Computed values

Formula; Case; Method; Remark; ¹⁷O quadrupolar coupling constant C_Q [MHz]
low-density non-crystalline InGaZnO₄ (mass density 4.75 g/cm³); O atom (bonded to 2 In and 1 Ga at 1.83 to 2.13 Å), quenched structure 8, no defects; r2SCAN with semicore states; "such values missed their lab check; a learned potential made the glass"; 4.34